compound & space group & case & theory & result \\
\hline
B33 NiTi & - & XPS Ni 2p signal, reference: NiAl, in space group 221 & r2SCAN & electron binding energy with the Fermi level taken as zero 853.04 eV; core-level shift 0.24 eV; core-level binding energy shift due to initial-state effects 0.46 eV; core-hole screening contribution to the binding energy shift -0.22 eV \\
ZnZr$_2$ & I4/mmm & XPS Zr 3d signal, reference: zirconium, in space group 194 & r2SCAN & electron binding energy with the Fermi level taken as zero 178.91 eV; core-level shift 0.11 eV; core-level binding energy shift due to initial-state effects 0.12 eV; core-hole screening contribution to the binding energy shift -0.01 eV \\
Pd$_3$S & Cmcm & XPS Pd 3d signal, reference: palladium, in space group 225 & r2SCAN & electron binding energy with the Fermi level taken as zero 335.71 eV; core-level shift 0.63 eV; core-level binding energy shift due to initial-state effects 0.09 eV; core-hole screening contribution to the binding energy shift 0.54 eV \\
alpha-Ta5Si3 & I4/mcm & Ta 4f7/2 core level & HSE06 & electron binding energy with the Fermi level taken as zero 22.13 eV \\
Ti5Si3 & P63/mcm & Si 2p core level, reference: silicon, in space group 227 & r2SCAN & electron binding energy with the Fermi level taken as zero 98.07 eV; core-level shift -0.72 eV; core-level binding energy shift due to initial-state effects -0.45 eV; core-hole screening contribution to the binding energy shift -0.27 eV \\
Ruddlesden-Popper IrSr$_2$O$_4$ & - & XPS Ir 4f signal, reference: iridium, in space group 225 & r2SCAN & electron binding energy with the Fermi level taken as zero 61.27 eV; core-level shift 0.47 eV; core-level binding energy shift due to initial-state effects 0.38 eV; core-hole screening contribution to the binding energy shift 0.08 eV \\
NiNbGe & Pnma & XPS Ni 2p signal, reference: NiAl, in space group 221 & r2SCAN & electron binding energy with the Fermi level taken as zero 852.66 eV; core-level shift -0.14 eV; core-level binding energy shift due to initial-state effects 0.03 eV; core-hole screening contribution to the binding energy shift -0.17 eV \\
Mg2Ni & I4/mcm & Mg 2p core level, reference: magnesium, in space group 194 & r2SCAN & electron binding energy with the Fermi level taken as zero 48.78 eV; core-level shift -0.72 eV; core-level binding energy shift due to initial-state effects -0.93 eV; core-hole screening contribution to the binding energy shift 0.21 eV \\
Zr$_2$AsPS$_2$ & Imm2 & XPS Zr 3d signal, reference: zirconium, in space group 194 & r2SCAN & electron binding energy with the Fermi level taken as zero 179.72 eV; core-level shift 0.92 eV; core-level binding energy shift due to initial-state effects 0.56 eV; core-hole screening contribution to the binding energy shift 0.36 eV \\
Fe$_2$CaSi$_2$ & I4/mmm & XPS Fe 2p signal, reference: LaFePO, in space group 129 & r2SCAN & electron binding energy with the Fermi level taken as zero 707.13 eV; core-level shift 0.33 eV; core-level binding energy shift due to initial-state effects 0.50 eV; core-hole screening contribution to the binding energy shift -0.18 eV \\
Ti4Ge3Si & P21/m & Ge 3d core level, reference: germanium, in space group 227 & r2SCAN & electron binding energy with the Fermi level taken as zero 28.77 eV; core-level shift -0.59 eV; core-level binding energy shift due to initial-state effects -0.34 eV; core-hole screening contribution to the binding energy shift -0.25 eV \\
PtPdSrSi$_2$ & I$\bar{4}$m2 & XPS Pt 4f7/2 signal & HSE06 & electron binding energy with the Fermi level taken as zero 70.78 eV \\
Pd$_2$V & Immm & XPS V 2p signal, reference: vanadium, in space group 229 & r2SCAN & electron binding energy with the Fermi level taken as zero 511.96 eV; core-level shift -0.14 eV; core-level binding energy shift due to initial-state effects 0.60 eV; core-hole screening contribution to the binding energy shift -0.74 eV \\
CoMo$_2$B$_2$ & Immm & XPS B 1s signal, reference: ZrB2, in space group 191 & r2SCAN & electron binding energy with the Fermi level taken as zero 187.82 eV; core-level shift -0.08 eV; core-level binding energy shift due to initial-state effects 0.13 eV; core-hole screening contribution to the binding energy shift -0.21 eV \\
Sn$_3$Pt$_2$ & P6$_3$/mmc & XPS Sn 3d signal, reference: white tin, in space group 141 & r2SCAN & electron binding energy with the Fermi level taken as zero 485.27 eV; core-level shift 0.37 eV; core-level binding energy shift due to initial-state effects 0.18 eV; core-hole screening contribution to the binding energy shift 0.19 eV \\
Sn$_4$MgTe$_5$ & R$\bar{3}$m & XPS Sn 3d signal, reference: white tin, in space group 141 & r2SCAN & electron binding energy with the Fermi level taken as zero 486.12 eV; core-level shift 1.22 eV; core-level binding energy shift due to initial-state effects 0.79 eV; core-hole screening contribution to the binding energy shift 0.43 eV \\
AlGa$_3$Ca & I4mm & XPS Al 2p3/2 signal & HSE06 & electron binding energy with the Fermi level taken as zero 72.72 eV \\
AlB2-type YB$_2$ & - & XPS B 1s signal, reference: ZrB2, in space group 191 & r2SCAN & electron binding energy with the Fermi level taken as zero 186.65 eV; core-level shift -1.25 eV; core-level binding energy shift due to initial-state effects -0.98 eV; core-hole screening contribution to the binding energy shift -0.26 eV \\
WAl12 & Im-3 & Al 2p core level, reference: aluminium, in space group 225 & r2SCAN & electron binding energy with the Fermi level taken as zero 72.20 eV; core-level shift -0.50 eV; core-level binding energy shift due to initial-state effects -0.55 eV; core-hole screening contribution to the binding energy shift 0.05 eV \\
Sn$_3$Cu$_3$S$_8$ & R$\bar{3}$m & XPS Cu 2p signal, reference: copper, in space group 225 & r2SCAN & electron binding energy with the Fermi level taken as zero 931.80 eV; core-level shift -0.90 eV; core-level binding energy shift due to initial-state effects -0.81 eV; core-hole screening contribution to the binding energy shift -0.10 eV \\
A15 Mo3Si & Pm-3n & Mo 3d core level, reference: molybdenum, in space group 229 & r2SCAN & electron binding energy with the Fermi level taken as zero 227.71 eV; core-level shift -0.19 eV; core-level binding energy shift due to initial-state effects -0.10 eV; core-hole screening contribution to the binding energy shift -0.09 eV \\
Chevrel-phase Mo$_6$TmS$_8$ & - & XPS S 2p3/2 signal & HSE06 & electron binding energy with the Fermi level taken as zero 161.12 eV \\
ordered TiSb$_{0.5}$P$_{0.5}$ & P6$_3$/mmc & XPS Sb 3d signal, reference: antimony, in space group 166 & r2SCAN & electron binding energy with the Fermi level taken as zero 527.33 eV; core-level shift -0.87 eV; core-level binding energy shift due to initial-state effects -0.96 eV; core-hole screening contribution to the binding energy shift 0.09 eV \\
Mn2TiGa & P4/mmm & Ti 2p core level, reference: titanium, in space group 194 & r2SCAN & electron binding energy with the Fermi level taken as zero 453.21 eV; core-level shift -0.59 eV; core-level binding energy shift due to initial-state effects -0.74 eV; core-hole screening contribution to the binding energy shift 0.15 eV \\
RhRu$_5$Y$_6$ & Cmmm & XPS Rh 3d signal, reference: rhodium, in space group 225 & r2SCAN & electron binding energy with the Fermi level taken as zero 306.52 eV; core-level shift -0.68 eV; core-level binding energy shift due to initial-state effects -1.04 eV; core-hole screening contribution to the binding energy shift 0.35 eV \\
Al$_{21}$Pd$_8$ & I4$_1$/a & XPS Pd 3d signal, reference: palladium, in space group 225 & r2SCAN & electron binding energy with the Fermi level taken as zero 337.82 eV; core-level shift 2.74 eV; core-level binding energy shift due to initial-state effects 2.00 eV; core-hole screening contribution to the binding energy shift 0.73 eV \\
GaZn$_2$Rh$_4$Ge & P4/mmm & XPS Ge 3d signal, reference: germanium, in space group 227 & r2SCAN & electron binding energy with the Fermi level taken as zero 29.66 eV; core-level shift 0.30 eV; core-level binding energy shift due to initial-state effects 0.56 eV; core-hole screening contribution to the binding energy shift -0.26 eV \\
C15 Co$_2$Ti & Fd$\bar{3}$m & XPS Co 2p signal, reference: CoTe2, in space group 164 & r2SCAN & electron binding energy with the Fermi level taken as zero 778.52 eV; core-level shift 0.46 eV; core-level binding energy shift due to initial-state effects 1.07 eV; core-hole screening contribution to the binding energy shift -0.61 eV \\
Pt2Al3 & P-3m1 & Al 2p3/2 core level & HSE06 & electron binding energy with the Fermi level taken as zero 73.15 eV \\
L10 AuCu & - & XPS Au 4f signal, reference: gold, in space group 225 & r2SCAN & electron binding energy with the Fermi level taken as zero 84.30 eV; core-level shift 0.30 eV; core-level binding energy shift due to initial-state effects 0.35 eV; core-hole screening contribution to the binding energy shift -0.05 eV \\
CuYSb$_2$ & P4/nmm & XPS Sb 3d signal, reference: antimony, in space group 166 & r2SCAN & electron binding energy with the Fermi level taken as zero 527.65 eV; core-level shift -0.55 eV; core-level binding energy shift due to initial-state effects -0.65 eV; core-hole screening contribution to the binding energy shift 0.10 eV \\
B13C2 & R-3m & B 1s core level, reference: ZrB2, in space group 191 & r2SCAN & electron binding energy with the Fermi level taken as zero 186.22 eV; core-level shift -1.68 eV; core-level binding energy shift due to initial-state effects -1.89 eV; core-hole screening contribution to the binding energy shift 0.20 eV \\